First-principles data

With r²SCAN, we obtain for Th3InC2 (P63/mmc) a computed band gap of 0.00 eV.
With r²SCAN, we obtain for Hf1 Re1 Ti1(0 1 1) surface (No. 74) a surface energy of 2.65 J/m².
Calculations on Ba2 Nb15 O32 (No. 148) with r²SCAN yield a largest atomic moment of 0.17 μB, a magnetisation of 0.02 T and a size of the spin polarisation at Fermi level of 64 %.
With r²SCAN, we obtain for a neutral O monovacancy (V(O)) in Ga2 O7 Si2 (No. 15) (O-rich regime) a formation energy of 5.13 eV.
With r²SCAN+rVV10, we obtain for ordered KTe0.5Se1.5 (No. 14) a volume of 34.5 Å³ per atom.
With HSE06, we obtain for LaSbO4 (lanthanum orthoantimonate) (No. 14) a computed least direct gap of 4.31 eV.
Calculations on Al1 Fe1 O5 P1 (No. 14) with r²SCAN+U yield a density of 3.14 g/cm³ and an energy above competing phases of -4 meV/atom. As measured, Al1 Fe1 O5 P1 (monoclinic) has a density of 3.14 g/cm³ (calculated from X-ray cell).
With r²SCAN, we obtain for the (001) surface of VFeAs2 (Pbcn) a work function of 4.93 eV.